ωB97M-V/SMD//B3LYP-D4 with no outer waters predicts that [In(H3SiO4)2(H2O)5]⁺ in aqueous solution (pentagonal bipyramidal, singlet, ligand bound by 2 O, protonated at O ×6; ligand, in any protonation state: silicate) has an intrinsic atomic orbital (IAO) charge of the In atom of 1.57 e, an IAO ligand charge q(H3SiO4), mean per ligand of -0.57 e, an average IAO charge per water ligand of 0.11 e and a partial charge on the most positive H atom from intrinsic atomic orbital analysis of 0.430 e.